{"formula": "rutile O2Sn", "sg": "P4_2/mnm, No. 136", "case": "vanadium substitutional on Sn, charge 0, spin 1/2, about D2h symmetry, nucleus: Sn with 6 O at 2.05 to 2.10 Å, 3.69 Å from the atom with the most spin, mean of 4 alike", "xc": "PBEsol on HSE06 geometries", "remark": "the isotropic part lacks core polarization", "isotropic ¹¹⁹Sn hyperfine coupling a [MHz]": -154, "axial ¹¹⁹Sn hyperfine coupling b (A∥ = a + 2b) [MHz]": -0.43}